The (11-1) surface of Bi2Te2O7 (space group C2/m) (ending in BiO2 over Te) was studied in DFT-r2SCAN, where its tensile surface stress averaged over directions equals 0.6 N/m.

the CrVO4-type VPO4 (0 0 1) surface (outermost layer half a layer of V, subsurface O) was studied in r2SCAN+U, where its tensile surface stress averaged over directions equals -0.8 N/m.

the Au2 Ca1 Ge2 (0 0 1) surface (space group I4/mmm, #139) (outermost layer half a layer of Au, subsurface Ge) was studied in DFT-r2SCAN, where its tensile surface stress averaged over directions equals 1.0 N/m.

Within DFT-r2SCAN, the Ag2 Y1 (0 0 1) surface (space group I4/mmm, #139) (outermost layer Ag, subsurface Y) is found to have a tensile surface stress averaged over directions of 1.2 N/m.

Within DFT-r2SCAN, the Pb3 S1 Zr5 (0001) surface (space group P6_3/mcm, #193) (outermost layer half a layer of Zr2S, subsurface Zr3Pb3) is found to have a tensile surface stress averaged over directions of 1.2 N/m.

the CsCl-type MgAg (1 1 1) surface (outermost layer half a layer of Ag, subsurface Mg) was studied in DFT-r2SCAN, where its tensile surface stress averaged over directions equals 0.8 N/m.

Within DFT-r2SCAN, the Ba1 Co1 La2 S5 (1 0 2) surface (space group I4/mcm, #140) (outermost layer La, subsurface S) is found to have a tensile surface stress averaged over directions of 0.3 N/m.

The (100) surface of Li2Tm3Ge3 (space group Cmcm) (ending in Li2Tm3Ge3 over Li2Tm3Ge3) was studied in DFT-r2SCAN, where its tensile surface stress averaged over directions equals 0.7 N/m.

the Ge1 Y1 (1 0 0) surface (space group Pnma, #62) (outermost layer Y, subsurface Ge) was studied in DFT-r2SCAN, where its tensile surface stress averaged over directions equals 0.8 N/m.

the Ag1 As2 Sm1 (1 0 0) surface (space group P4/nmm, #129) (outermost layer Ag1 As2 Sm1, subsurface Ag1 As2 Sm1) was studied in DFT-r2SCAN, where its tensile surface stress averaged over directions equals 0.5 N/m.

Within DFT-r2SCAN, the γ-Cu3Sn (1 1 1) surface (outermost layer half a layer of Sn, subsurface Cu) is found to have a tensile surface stress averaged over directions of 3.4 N/m.

Within DFT-r2SCAN, the Ca1 Cu4 P2 (1 0 0) surface (space group P4_2/mnm, #136) (outermost layer P, subsurface Cu) is found to have a tensile surface stress averaged over directions of 0.1 N/m.

Within r2SCAN+rVV10, the C17H9Cl2NO3Pb (1 0 0) surface (space group P-1, #2) (outermost layer H, subsurface Cl) is found to have a tensile surface stress averaged over directions of 0.1 N/m.

Within DFT-r2SCAN, the (100) surface of YAgSb2 (space group P4/nmm) (ending in YAgSb2 over YAgSb2) is found to have a tensile surface stress averaged over directions of 0.7 N/m.

the Ni1 P1 Ta2 (1 0 0) surface (space group P2_1/m, #11) (outermost layer NiP, subsurface 2 Ta) was studied in DFT-r2SCAN, where its tensile surface stress averaged over directions equals 3.0 N/m.

the H1 La2 Li1 O3 (0 1 1) surface (space group Immm, #71) (outermost layer half a layer of LiH, subsurface O) was studied in DFT-r2SCAN, where its tensile surface stress averaged over directions equals -0.2 N/m.

the Ba2 Ni1 O6 Re1 (1 0 0) surface (space group Fm-3m, #225) (outermost layer half a layer of Ba, subsurface O) was studied in DFT-r2SCAN, where its tensile surface stress averaged over directions equals 2.5 N/m.

The (010) surface of Mn3Al2Si3 (space group P-1) (ending in Si over MnAl2) was studied in DFT-r2SCAN, where its tensile surface stress averaged over directions equals 1.5 N/m.

Within DFT-r2SCAN, the Ge1 Si1 Ti1 (0 0 1) surface (space group Cmcm, #63) (outermost layer half a layer of Ge1 Si1 Ti1, subsurface Ge1 Si1 Ti1) is found to have a tensile surface stress averaged over directions of 2.4 N/m.

Within DFT-r2SCAN, the B2 Si1 V5 (1 0 1) surface (space group I4/mcm, #140) (outermost layer half a layer of V, subsurface V and B) is found to have a tensile surface stress averaged over directions of 1.8 N/m.

Within DFT-r2SCAN, the Cu1 F11 Na1 Zr2 (0 0 1) surface (space group P-1, #2) (outermost layer half a layer of Na, subsurface F) is found to have a tensile surface stress averaged over directions of 0.3 N/m.

the Ag5 Au1 Y6 (0 0 1) surface (space group Cmmm, #65) (outermost layer half a layer of Ag, subsurface 3 Y) was studied in DFT-r2SCAN, where its tensile surface stress averaged over directions equals 0.7 N/m.

Within r2SCAN+U, the Li1 Mn2 O4 (0 0 1) surface (space group C2/m, #12) (outermost layer half a layer of Mn, subsurface Li) is found to have a tensile surface stress averaged over directions of 0.6 N/m.

the La1 Mn1 O6 Te1 (0 0 1) surface (space group C2/c, #15) (outermost layer half a layer of La, subsurface O) was studied in r2SCAN+U, where its tensile surface stress averaged over directions equals -1.4 N/m.

Within DFT-r2SCAN, the (101) surface of Ho2Au2Sn (space group P42/mnm) (ending in HoAu over Sn) is found to have a tensile surface stress averaged over directions of 0.8 N/m.

Within DFT-r2SCAN, the Pd1 Si1 Y1 (0 2 1) surface (space group Pmmn, #59) (outermost layer Y4Pd2Si2, subsurface Pd) is found to have a tensile surface stress averaged over directions of 1.3 N/m.

Within r2SCAN+rVV10, the Ag1 C1 N1 O1 (1 0 0) surface (space group P2_1/m, #11) (outermost layer O, subsurface C) is found to have a tensile surface stress averaged over directions of 0.1 N/m.

Within DFT-r2SCAN, the (0001) surface of BaCu4As2 (space group R-3m) (ending in Cu over Cu and As) is found to have a tensile surface stress averaged over directions of -0.3 N/m.

Within r2SCAN+rVV10, the Bi1 C1 La3 (1 0 1) surface (space group Pnma, #62) (outermost layer La, subsurface Bi) is found to have a tensile surface stress averaged over directions of 1.1 N/m.

the B35 CoSn (10-10) surface (outermost layer half a layer of CoSn, subsurface Sn) was studied in DFT-r2SCAN, where its tensile surface stress averaged over directions equals 1.6 N/m.

Within r2SCAN+rVV10, the cubic GeTe (1 1 0) surface (outermost layer GeTe, subsurface GeTe) is found to have a tensile surface stress averaged over directions of 0.2 N/m.

The (10-11) surface of Ba3Mn2WO9 (space group P-3m1) (ending in half a plane of BaO over MnO2) was studied in DFT-r2SCAN, where its tensile surface stress averaged over directions equals -0.3 N/m.